CuMnOSe (Pmmn) by r2SCAN+rVV10 => enthalpy of formation -1.07 eV atom⁻¹